Computed values

## half-Heusler CoMnTe
HSE results
net magnetic moment μ: 1.3 μB per atom

## TaFePtPd (space group I-4m2), -1% biaxial strain in the (001) plane
MS1 results
net magnetic moment μ: 0.5 μB per atom

## Fe2Pt2Al (space group C2/m)
TASK results
net magnetic moment μ: 1.3 μB per atom

## cubic CoFeTaSi (space group F$\bar{4}$3m)
r²SCAN results
net magnetic moment μ: 0.5 μB per atom

## hexagonal GaAuMn (space group P6$_{3}$/mmc)
rev-vdW-DF2+SOC results
net magnetic moment μ: 1.1 μB per atom

## L12 Ni$_{3}$Pt (space group Pm$\bar{3}$m)
r2SCAN+rVV10 results
net magnetic moment μ: 0.7 μB per atom
measured: saturation moment per atom = 0.38 μB (Cu3Au type (L1_2), ordered, annealed, ordered; extrapolated to 0 K)

## rhombohedral CoFrF$_{6}$ (space group R$\bar{3}$), lattice fixed to that of FrRhF$_{6}$
r2SCAN+rVV10 results
net magnetic moment μ: 0.2 μB per atom

## NbCoMo4 (space group Cmm2), on the lattice of NbWMo4
r²SCAN results
net magnetic moment μ: 0.3 μB per atom

## tetragonal PdNiCo$_{4}$Sc$_{6}$ (space group I4/mmm)
GGA-PBEsol results
net magnetic moment μ: 0.1 μB per atom

## Cu2Sb-type MnAlGe (space group P4/nmm), -1% uniaxial strain along [001]
r²SCAN results
net magnetic moment μ: 0.8 μB per atom
measured: unstrained MnAlGe (Cu2Sb type, P4/nmm): saturation moment per atom = 0.567 μB (spontaneous moment)

## tetragonal Sn$_{2}$Mn$_{2}$Ca (space group I4/mmm)
LDA results
net magnetic moment μ: 0.0 μB per atom

## rhombohedral VS$_{2}$ (space group R$\bar{3}$m), (0001) plane strained biaxially by +0.8%
LDA (VWN) results
net magnetic moment μ: 0.0 μB per atom

## L21 AlCo$_{2}$Ti
vdW-DF-cx results
net magnetic moment μ: 0.2 μB per atom
measured: saturation moment per atom = 0.177 μB (at 4.2 or 5 K)

## cubic Al$_{2}$MoNaF$_{6}$ (space group Fm$\bar{3}$m)
optB86b-vdW results
net magnetic moment μ: 0.3 μB per atom

## tetragonal PtPd$_{5}$Co$_{2}$ (space group I4/mmm)
r2SCAN+rVV10 results
net magnetic moment μ: 0.8 μB per atom

## CrCuSi2Te6 (space group R3)
r²SCAN results
net magnetic moment μ: 0.2 μB per atom

## triclinic WNiO$_{4}$ (space group P$\bar{1}$)
HISS results
remark: not the ground state
net magnetic moment μ: 0.3 μB per atom

## tetragonal Mn$_{2}$BaSb$_{2}$ (space group I4/mmm), uniaxial [100] strain of +3%
vdW-DF-C09 results
remark: not the ground state
net magnetic moment μ: 1.4 μB per atom

## Rh2Ni3 (space group Immm)
r2SCAN+rVV10 results
net magnetic moment μ: 0.9 μB per atom

## orthorhombic PtPd$_{2}$MnO$_{6}$ (space group Cmmm), (001) plane strained biaxially by +0.75%
LDA+U results
net magnetic moment μ: 0.5 μB per atom

## rhombohedral CrCu$_{2}$Br$_{6}$ (space group R$\bar{3}$)
rVV10 results
net magnetic moment μ: 0.4 μB per atom

## K4CuP2S8 (space group P-1)
LDA results
net magnetic moment μ: 0.1 μB per atom

## tetragonal Fe$_{3}$N$_{2}$ (space group I4/mmm), uniaxial [100] strain of -0.75%
WC results
remark: not the ground state
net magnetic moment μ: 0.0 μB per atom

## hexagonal GdKPo$_{2}$ (space group P6$_{3}$/mmc)
LDA+U results
net magnetic moment μ: 1.7 μB per atom

## 1T-VSe$_{2}$ (space group P$\bar{3}$m1), shear strain of +1.5% between the [1$\bar{1}$00] and [11$\bar{2}$0] directions
HSE06+D3(BJ) results
remark: doubtful: the cell isn't fully relaxed
net magnetic moment μ: 0.4 μB per atom

## monoclinic Pb$_{3}$V$_{2}$NbMg$_{6}$ (space group C2/m), lattice fixed to that of Mg$_{6}$Ti$_{2}$NbPb$_{3}$
r2SCAN+rVV10 results
net magnetic moment μ: 0.3 μB per atom

## hexagonal VLiI$_{3}$ (space group P6$_{3}$/mmc)
HSE results
remark: not the ground state
net magnetic moment μ: 0.6 μB per atom

## tetragonal EuLaPo$_{2}$ (space group P4/mmm)
PBEsol+SOC results
net magnetic moment μ: 1.7 μB per atom

## tetragonal MnSe (space group I$\bar{4}$m2)
LDA results
net magnetic moment μ: 0.0 μB per atom

## Mg3Y2Mn (space group P4/mmm)
LDA results
net magnetic moment μ: 0.6 μB per atom

## orthorhombic SnIrFeMn (space group Pmmm)
r²SCAN results
net magnetic moment μ: 1.6 μB per atom

## Sc2MnCo2Sn (space group P-3m1)
PBEsol+SOC results
net magnetic moment μ: 0.7 μB per atom